Calculated properties

LiGd(CN2)2 in P21/m; DFT-r2SCAN; average Bader charge of Li: 0.89 e; average Bader charge of Gd: 2.17 e; average Bader charge of C: 1.74 e; average Bader charge of N: -1.63 e
RhPt5Zn4 in P4/mmm; DFT-r2SCAN; Vzz(Rh): -3.05 ×10²¹ V/m²; EFG asymmetry parameter η at the Rh site: 0.00
Sc2CrRu3 in P63/mmc; DFT-r2SCAN; magnetic moment per atom: 0.0 μ_B/atom
NaCoCl3 in C2/c; r2SCAN+U+rVV10; formation energy relative to the convex hull: 66 meV per atom; ρ_calc: 2.49 g cm⁻³